F on O's site next to N on O's site in bixbyite In2O3 (Ia-3) (charge +1, spin 1/2, about C1 symmetry, nucleus: In with 5 O at 2.13 to 2.26 Å and 1 N at 2.20 Å, 2.2 Å from the atom with the most spin) was studied in HSE06, where its ¹¹⁵In nuclear quadrupole coupling constant equals -86.9 MHz, its EFG asymmetry parameter η equals 0.46, its N↑ − N↓ in the atom's Voronoi cell equals -0.006 electrons, its s-orbital spin population in the atom's PAW sphere equals -0.006 electrons, its p contribution to the site's PAW-sphere spin magnetisation equals -0.006 electrons and its atomic d spin population ρd (PAW sphere) equals 0.001 electrons.